First-principles data

1. shorted SrMoO3(001)/KNbO3(001)/SrMoO3(001) MFM stack (tetragonal P4mm ferroelectric, SrO electrode termination), tFE = 17 cation layers, NbO2-terminated, cubic perovskite SrMoO3 strained to the FE lattice, sharp interfaces, single domain: r2SCAN+rVV10 (remark: this method missed its lab check; sensitive to the k-mesh; carriers spilled into the film in r2SCAN+rVV10, so barriers and fields reflect a pinned band edge, not the interface; rough, as the potential in the film isn't linear; includes any change in the interface's bonding) change in electron Schottky barrier height on polarization reversal (P away from minus toward the electrode) 0.00 eV, n-type SBH difference between polarization states (away from minus toward the electrode, scaled to large film thickness) -0.01 eV, effective screening length λ_eff -0.001 Å
2. a shorted capacitor of tetragonal (P4mm) BaTiO3 (001) between SrO-ended SrRuO3(001) electrodes, 17 cation planes thick, ending in TiO2, cubic perovskite SrRuO3 strained to fit the film, abrupt single-domain model, with Zr in place of all the outermost cations at its top interface, at the top electrode: PBEsol on r2SCAN+rVV10 geometries (remark: the same calculation in r2SCAN+rVV10 missed its lab check; a band edge is near the Fermi level in r2SCAN+rVV10, so carriers may spill into the film; includes any change in the interface's bonding) change in electron Schottky barrier height on polarization reversal (P away from minus toward the electrode) 0.24 eV
3. T-phase (P4mm) PbTiO3 (001) layer between two grounded Pt (001) contacts, 17 cation planes thick, ending in TiO2, fcc Pt strained to fit the film, abrupt single-domain model, with Sn in place of all the outermost cations at its top interface, at the top electrode: spin-polarized r2SCAN+rVV10 on geometries relaxed without spin (remark: the same calculation in r2SCAN+rVV10 missed its lab check; carriers spilled into the film in r2SCAN+rVV10, so barriers and fields reflect a pinned band edge, not the interface; includes any change in the interface's bonding) change in electron Schottky barrier height on polarization reversal (P away from minus toward the electrode) -1.79 eV
4. T-phase (P4mm) PbTiO3 (001) layer between two grounded V (001) contacts, 16 cation planes thick, ending in TiO2 below and PbO above, bcc V strained to fit the film, abrupt single-domain model, at the bottom electrode: LDA on r2SCAN+rVV10 geometries (remark: the same calculation in r2SCAN+rVV10 missed its lab check; the electrode is strained by up to 7.9%; carriers spilled into the film in r2SCAN+rVV10, so barriers and fields reflect a pinned band edge, not the interface; sensitive to the k-mesh; includes any change in the interface's bonding) change in electron Schottky barrier height on polarization reversal (P away from minus toward the electrode) 0.26 eV
5. a shorted capacitor of wurtzite Al0.67Sc0.33N (0001) between Au(111) electrodes, 8 cation planes thick, ordered alloy with zigzag chains of the rarer cation, fcc Au strained to fit the film, abrupt single-domain model: LDA on r2SCAN+rVV10 geometries (remark: the same calculation in r2SCAN+rVV10 missed its lab check; an electrode reconstructed; includes any change in the interface's bonding) change in electron Schottky barrier height on polarization reversal (P away from minus toward the electrode) 0.64 eV
6. zero-bias junction of w-Al0.67Sc0.33N(0001) with Ti-terminated TiN(111) on both sides, 8 cation planes thick, ordered alloy with zigzag chains of the rarer cation, at -1% biaxial strain, rock-salt TiN strained to fit the film, abrupt single-domain model: LDA on r2SCAN+rVV10 geometries (remark: the same calculation in r2SCAN+rVV10 missed its lab check; the electrode is strained by up to 6.5%; includes any change in the interface's bonding) change in electron Schottky barrier height on polarization reversal (P away from minus toward the electrode) -0.98 eV
7. ferroelectric Pca2_1 Hf0.5Zr0.5O2(001) film sandwiched between Mo(110) electrodes under short-circuit conditions, 8 cation planes thick, ordered alloy, bcc Mo strained to fit the film, single domain, polarization counted from cubic fluorite, with Si in place of all the outermost cations at its top interface, at the top electrode: PBEsol on r2SCAN+rVV10 geometries (remark: the same calculation in r2SCAN+rVV10 missed its lab check; an interface reacted; includes any change in the interface's bonding) change in electron Schottky barrier height on polarization reversal (P away from minus toward the electrode) 0.59 eV
8. (0001)-oriented WZ AlN between two shorted SrVO3(001) electrodes terminated by VO2 planes, 8-cation-layer film, SrVO3 (cubic perovskite) strained to the film lattice, abrupt monodomain model: r2SCAN+rVV10 (remark: this method missed its lab check; an electrode reconstructed; sensitive to spin; includes any change in the interface's bonding) change in electron Schottky barrier height on polarization reversal (P away from minus toward the electrode) 1.62 eV, n-type SBH difference between polarization states (away from minus toward the electrode, scaled to large film thickness) 1.73 eV, effective screening length λ_eff 0.057 Å